DFT results

formula & case & theory & bromine-lanthanum distance in the transition-state geometry, for the bond that forms [Å] & silicon-fluorine distance in the transition-state geometry, for the bond that forms [Å] & interatomic Si-Br distance in the activated complex (bond cleaved by the reaction) [Å] & r‡(F-La), shorter of two cleaved bonds [Å] & F–La distance at the saddle point, longer of two bonds broken by the reaction [Å] & lower bound on the magnitude of the transition-state imaginary frequency [cm⁻¹] \\
\hline
LaF3(0001) & ligand transfer F* + SiBr(CH3)3 → Br* + SiF(CH3)3, which hands Br to a top La atom (originally bonded to 9 F), 1.33 nm² cell & r2SCAN+rVV10 & 3.05 & 1.92 & 2.55 & 2.57 & 2.65 & 87 \\